With ωB97X-D3(BJ), we obtain for the gas-phase ligand exchange CuI + BH3 → CuH + BH2I an entropy of reaction at 298 K and 1 bar of 6.2 J/(mol K) and a zero-point energy difference (products minus reactants) of -6.0 kJ mol⁻¹. With HSE06-D3(BJ)//r2SCAN+rVV10, we obtain for the etch step (*O)2SiF2 + PF3(g) → (*O)SiF3 + *OPF2 (PF3 breaking the Si-O back bond) on hydroxylated α-quartz SiO2(0001) (9.7 geminal silanols/nm²) (supercell cross-section 1.44 nm²) (remark: r2SCAN+rVV10 missed its lab check on barriers) a ΔE‡ relative to the adsorbed reactants of 3.30 eV, a transition-state energy relative to the separated reactants of 3.08 eV, a reverse activation energy of 1.28 eV and an overall activation energy (maximum energy increase from any state to any subsequent state) of 3.30 eV. With rev-vdW-DF2, we obtain for the reaction CHCHC(CHC)CHC* → CCHCCHC* + C2H2* on Ni(111) (remark: this method missed its lab check) an E_a from the adsorbed reactant of 0.89 eV. With HISS, we obtain for an O vacancy with added H near the interface of amorphous Al2O3 on amorphous InGaZnO4 (0.7 Å into the amorphous InGaZnO4 from interface 2) (remark: one site in one model; shallow levels aren't counted; the passivant doesn't stay bonded at the defect) a stable charge state at the VBM of amorphous InGaZnO4 of 3 e and a stable charge q with the Fermi energy at the amorphous InGaZnO4 conduction-band edge of 1 e. Calculations on CO adsorbed on the Rh (211) facet with optB88-vdW//rev-vdW-DF2 (remark: the same calculation in rev-vdW-DF2 missed its lab check) yield an E_ad (negative = bound) of -2.11 eV and an E_f [CH4(g)/H2O(g)/H2(g) reference] of 0.52 eV. With ωB97X-D3(BJ), we obtain for gaseous IrMe⁻ (doublet, anion of: methyliridium) a q_Hirshfeld(Ir) of -0.65 e, a total Hirshfeld charge of the methyl group of -0.35 e, an integrated spin density on the Ir atom (Hirshfeld partitioning) of 1.01 and a spin population on the CH₃ ligand from Hirshfeld analysis of -0.01. Calculations on a pair made of phosphorus substituting for nitrogen and the hydrogen interstitial (P_N–H_i) in hexagonal gallium(III) nitride (ground-state configuration in each charge state) with HSE06 (remark: not checked against measurements) yield an ε(+1/-1) − E_VBM at ΔV/V = -1.5% (hydrostatic) of 2.660 eV, an ε(+1/-1) − E_VBM at ΔV/V = +1.5% (hydrostatic) of 2.698 eV, a defect level E(+1/-1) − E_v, (001) biaxial strain of -2% of 2.569 eV, a defect level E(+1/-1) − E_v, (001) biaxial strain of +2% of 2.636 eV, a (+1/-1) charge transition level above the VBM at -1% strain under uniaxial stress along [100], most favorable defect orientation of 2.625 eV and a (+1/-1) charge transition level above the VBM at +1% strain under uniaxial stress along [100], most favorable defect orientation of 2.660 eV. Calculations on gaseous BCl3(OH2) with PBE0-D3(BJ) yield a d_min(B-Cl), central atom to ligand of 1.790 Å, a maximum centre–ligand B–Cl bond distance of 1.820 Å, a r(B-O) between the central atom and the ligand of 1.656 Å, a central B atomic charge from intrinsic atomic orbitals of 0.19 e and a QTAIM charge on the central B of 2.08 e. With ωB97X-D3(BJ), we obtain for gaseous Ni(NH2)⁻ (triplet, anion of: amidonickel) (remark: a ground state's spin is unsure) a q_Hirshfeld(Ni) of -0.59 e, a Hirshfeld group charge q(NH2) of the amido ligand of -0.41 e, an integrated spin density on the Ni atom (Hirshfeld partitioning) of 1.88 and a Hirshfeld-integrated spin density on the amide (NH2) ligand of 0.12. With r²SCAN, we obtain for an O vacancy with added H near the interface of SiO2 on Si(001) (model 2) (distance from interface 1 into the Si: 0.8 Å) (remark: one site in one model; not checked against measurements) a binding energy relative to an isolated H atom with the Fermi level at the Si valence band maximum (positive = bound) of 2.00 eV. With r2SCAN+rVV10, we obtain for the etch step *RuO2Cl + *Cl → RuO2Cl2(g) (the Ru is an adatom, and takes Cl from the terrace) on Ru(0001) with 4.0×10¹⁴ cm⁻² Cl adsorbed on the terrace (1.01 nm^2 surface supercell) a Bader charge on the reacting Cl atom in the transition state of -0.51 e. With r²SCAN, we obtain for La/Nb co-doped tetragonal Hf0.5Zr0.5O2 (P42/nmc) with 12.5% La and 12.5% Nb on the cation sites (unstressed, disorder represented by a single Hf12Zr12La4Nb4O64 quasirandom cell) (remark: not checked against measurements) a shortest lattice parameter of the pseudocubic cell of 5.159 Å, an intermediate pseudocubic lattice parameter of 5.166 Å and a length of the longest pseudocubic cell edge of 5.262 Å.